Simulation summary

formula, case, functional, remark, energy of a shear domain wall (Frenkel-Kontorova model) [eV/nm], energy of a tensile domain wall (Frenkel-Kontorova model) [eV/nm], width of a tensile domain wall (Frenkel-Kontorova model) [nm]
parallel bilayer GaSe sliding from the AbbA BccB to the AbbA CaaC configuration, "out-of-plane pressure of 8 GPa, stacking labeled bottom to top, anions in uppercase", DFT (LDA), not checked against measurements, 1.653, 2.675, 2.80